First-principles data

Formula  Space group  Case  Functional  Remark  Result
YAlO3  Pnma  Co substituting for Al, 1 in 8  r²SCAN  doubtful: two programs disagree under PBEsol  total spin moment m_s of the cell 4 μB; maximum local spin moment 3.040 μB
CdCaRb2F6  Fm-3m  neutral vacancy on the cadmium sublattice (V_Cd), 40-atom cell  PBEsol  -  total spin moment m_s of the cell 2 μB; maximum local spin moment 0.124 μB
UOSe  P4/nmm  chlorine atom occupying a selenium lattice site (Cl_Se), 25% Cl  PBEsol+SOC  -  total spin moment m_s of the cell 7.189 μB; maximum local spin moment 1.783 μB; max. abs. orbital moment on a single atom 2.108 μB
Cd6SSe2Te3  C222  antimony atom occupying a selenium lattice site (Sb_Se), 1 in 4  PBEsol  doubtful  total spin moment m_s of the cell 0.182 μB; maximum local spin moment 0.052 μB
TaNaN2  I-42d  silicon atom occupying a nitrogen lattice site (Si_N), 1 in 16  r2SCAN+D3(BJ)  -  total spin moment m_s of the cell 1 μB; maximum local spin moment 0.314 μB
Ga2CaSiN4  I-42m  neutral vacancy on the silicon sublattice (V_Si), 32-atom cell  r2SCAN+rVV10  -  total spin moment m_s of the cell 4 μB; maximum local spin moment 0.711 μB
β-TiAl2O5  Cmcm  palladium atom occupying an aluminum lattice site (Pd_Al), 25% Pd  PBEsol+SOC  -  total spin moment m_s of the cell 0.995 μB; maximum local spin moment 0.556 μB; max. abs. orbital moment on a single atom 0.122 μB
orthorhombic ZnCu2SiS4  -  chromium atom occupying a silicon lattice site (Cr_Si), 1 in 4  PBEsol  -  total spin moment m_s of the cell 2 μB; maximum local spin moment 1.880 μB
BaMgLaRuO6  I-4  Cs substituting for Ba, 1 in 4  vdW-DF2  not the ground state  total spin moment m_s of the cell 11 μB; maximum local spin moment 1.721 μB
B6P2AsSb3  P3m1  neutral vacancy on the antimony sublattice (V_Sb) (site 2 of 3), 48-atom cell  SOGGA  -  total spin moment m_s of the cell 1 μB; maximum local spin moment 0.262 μB
GeAs2Te4  R-3m  manganese atom occupying a tellurium lattice site (Mn_Te) (3-fold site), 1 in 16  rev-vdW-DF2  doubtful: the moment doesn't fit the electron count, so bands are partly filled on this k-mesh  total spin moment m_s of the cell 2.863 μB; maximum local spin moment 3.059 μB
alpha-V2O5  Pmmn  Zr substituting for V, 1 in 8  PBEsol  -  total spin moment m_s of the cell 1 μB; maximum local spin moment 0.434 μB
hexagonal GaYO3  P63cm  lead atom occupying a gallium lattice site (Pb_Ga), 1 in 6  LDA  doubtful: the moment doesn't fit the electron count, so bands are partly filled on this k-mesh  total spin moment m_s of the cell 0.882 μB; maximum local spin moment 0.318 μB
NiB2O4  C2/c  Br substituting for O (site 1 of 2), 3.12% Br  PBEsol+SOC  not the ground state  total spin moment m_s of the cell 14.98 μB; maximum local spin moment 1.581 μB; max. abs. orbital moment on a single atom 0.168 μB
CoCu2SiO5  C2/m  indium atom occupying a cobalt lattice site (In_Co), 1 in 4  r²SCAN  -  total spin moment m_s of the cell 16 μB; maximum local spin moment 2.652 μB
ordered K0.4Li0.6I  C2/m  magnesium atom occupying a lithium lattice site (Mg_Li) (4-fold site), 1 in 9  r2SCAN+rVV10  -  total spin moment m_s of the cell 1 μB; maximum local spin moment 0.376 μB